Simulation summary

formula  case  method  remark  result
4H-SiC (P63mc) doped with selenium to 1.3×10²¹ cm⁻³ (2.78% of the carbon sites)  ordered neutral dopants, h site next to 4 Si, undoped-host r2SCAN lattice, site symmetry Cs, no SOC  r²SCAN  not checked against measurements; another form is close in energy, and other methods may prefer it  calculated mean energy of the in-gap impurity band above the valence band maximum 1.95 eV; calculated onset of the in-gap impurity band (VBM set to zero) 1.69 eV; calculated highest energy of the in-gap dopant band relative to the VB edge 2.20 eV; occupancy of the in-gap impurity band 100 %; projection of the in-gap impurity band onto the Se atom 3 %; contribution of the atoms neighboring Se to the in-gap impurity band 24 %
orthorhombic MgZnO$_{2}$ (Pmc2₁) doped with Sn at 3.12% of the Zn sites, i.e. 6.6×10²⁰ Sn per cm³  ordered alloy, periodic dopants in charge state q = 0, undoped lattice parameters from r2SCAN, w/o SOC  TASK on r²SCAN geometries  not checked against measurements  calculated mean energy of the in-gap impurity band above the valence band maximum 2.11 eV; calculated onset of the in-gap impurity band (VBM set to zero) 2.04 eV; calculated highest energy of the in-gap dopant band relative to the VB edge 2.13 eV; occupancy of the in-gap impurity band 100 %; projection of the in-gap impurity band onto the Sn atom 28 %; contribution of the atoms neighboring Sn to the in-gap impurity band 57 %
crystalline germanium (Fd-3m) with 6.8×10²⁰ cm⁻³ of sulfur impurities occupying 1.56% of the lattice sites  neutral dopants on a regular lattice, r2SCAN cell of the dopant-free crystal, SOC off, L valley used for the CBM  HSE06 on r²SCAN geometries  not checked against measurements; its carriers are neither clearly free nor bound  calculated mean energy of the in-gap impurity band above the valence band maximum 0.57 eV; calculated onset of the in-gap impurity band (VBM set to zero) 0.00 eV; calculated highest energy of the in-gap dopant band relative to the VB edge 0.76 eV; occupancy of the in-gap impurity band 100 %; projection of the in-gap impurity band onto the S atom 9 %; contribution of the atoms neighboring S to the in-gap impurity band 30 %